DFT results

Within r²SCAN, Sc3TiPd4Sb4 (space group #215) is found to have a cell volume per atom of 21.0 A^3/atom.
Within r²SCAN, ZnW2O5 (space group P21) is found to have a calculated density of 9.45 g cm⁻³, a formation energy ΔEcp relative to the most competing phases of 61 meV/atom and a cohesive energy of 5.90 eV atom⁻¹.
A (001)-oriented surface of Co2FeAl (space group #123) was studied in r²SCAN, where its surface energy γ equals 2.63 J m⁻².
Within HSEsol, K2NaSbCl6 (space group P21/c) is found to have a cell volume per atom of 28.0 A^3/atom.
Within PET-MAD, harmonic, on a structure that the potential relaxed and DFT didn't, Sr2AlS3 (space group #4) is found to have a lowest Γ-point optical phonon frequency from a machine-learned potential (negative if imaginary) of 24 cm^-1, a highest Γ-point phonon frequency without LO-TO splitting (machine-learning potential) of 464 cm^-1, a minimum phonon frequency over cell-doubling q-points with a machine-learned interatomic potential (negative values denote imaginary frequencies) of 7 cm^-1, a most negative phonon frequency (MLIP, 0 if no imaginary modes) of 0 cm^-1, a phonon ω_max (MLIP) of 464 cm^-1 and an average phonon frequency from a machine-learning interatomic potential of 194 cm^-1.
Within r²SCAN, Hf2Mo3O10 (space group #14) (no spin) is found to have a computed energy band gap of 0.00 eV.
ZnS2 (zinc disulfide) (space group #194) (scheme: MBD-FI, parts: layers) was studied in HSE06+TS (on r²SCAN+rVV10's structures, with its gain from restacking), where its E_exf (HSE06+TS) equals 23.1 meV/Å².
WTeSe (space group #8) was studied in G0W0 with spin-orbit coupling, where its computed energy band gap equals 1.14 eV.
CaSeO3 (calcium selenite) (space group #11) was studied in r²SCAN+U, where its cell volume per atom equals 13.8 A^3/atom.
Within r²SCAN, MnPtCu (space group #47) is found to have a magnetic moment of 0.00 μB/atom.
zinc silicate-I was studied in HSE, where its magnetic moment equals 0.00 μB/atom.
Within r²SCAN, Mn2FeIr (space group P4/mmm) (remark: the magnetic order is undecided) is found to have a largest atomic magnetic moment of 3.67 μB, a μ0M of 0.57 T, a magnitude of the spin polarization at the Fermi level of 64 % and an energy gain of the FM state over the most stable alternative spin configuration of -203 meV per magnetic atom.
Within r²SCAN, CaRu2O5 (space group #36) is found to have a magnetic moment of 0.00 μB/atom.
In2SnO4 (space group #7) was studied in r²SCAN+rVV10, where its cell volume per atom equals 14.9 A^3/atom.
Within r²SCAN, Zr18Ti5Mo3Co2 (space group P-6m2) (remark: the magnetic order is undecided) is found to have a largest atomic magnetic moment of 0.75 μB, a μ0M of 0.12 T, a magnitude of the spin polarization at the Fermi level of 10 % and an energy gain of the FM state over the most stable alternative spin configuration of 2 meV per magnetic atom.
BaNi2TiO6 (space group C2/m) was studied in r²SCAN+U, where its formation energy ΔEcp relative to the most competing phases equals 29 meV/atom.
Within r²SCAN+U, YCo(BO3)2 (space group #148) is found to have a formation enthalpy of -2.65 eV atom⁻¹.
ScNb3B8 (space group #191) was studied in r²SCAN, where its formation enthalpy equals -0.86 eV atom⁻¹.
Within HSE, Ba2Mn2Be2As2Te3 (space group #119) is found to have a computed energy band gap of 1.25 eV.
Within r²SCAN, LiMn2Hg (space group #225) is found to have a formation enthalpy of -0.04 eV atom⁻¹.
Within GGA-PBEsol, a (211)-oriented surface of Mo2CrB2 (space group #127) (no spin) is found to have a surface energy γ of 3.43 J m⁻².
Within r²SCAN, In6B (space group #59) is found to have a magnetic moment of 0.00 μB/atom.
Within r²SCAN, MnCo3Ni4B4 (space group #164) is found to have a bulk modulus of 209 GPa.
Ca2RuO5 (space group #5) was studied in r²SCAN, where its computed energy band gap equals 0.53 eV.
Within r²SCAN, NaCa6Mn7Te14 (space group #13) is found to have a largest atomic magnetic moment of 4.23 μB, a μ0M of 0.00 T, a magnitude of the spin polarization at the Fermi level of 0.00 % and an energy gain of the FM state over the most stable alternative spin configuration of -331 meV per magnetic atom.
Mg2SiO4 (magnesium orthosilicate) (space group #91) was studied in r²SCAN, where its magnetic moment equals 0.00 μB/atom.
BeAlZrBO6 (space group #2) was studied in r²SCAN, where its optical dielectric constant calculated with r2SCAN equals 3.74.
Within r²SCAN, Ca2LaTi2N5 (space group #139) is found to have a computed direct gap Eg^dir of 0.88 eV.
Within r²SCAN+U, Cd2MnO4 (space group #55) is found to have a stabilization energy of the best altermagnetic state over the best non-altermagnetic state of 0.0 meV per magnetic atom.
Al(N3)3 (aluminum triazide) (space group #221) was studied in r²SCAN, where its cell volume per atom equals 23.9 A^3/atom.
Within r²SCAN, Ba3NiTe4 (space group P-6m2) is found to have a largest atomic magnetic moment of 1.00 μB, a μ0M of 0.00 T and an energy gain of the FM state over the most stable alternative spin configuration of -17 meV per magnetic atom.
PbMgO3 (space group #161) was studied in r²SCAN, where its formation enthalpy equals -1.79 eV atom⁻¹.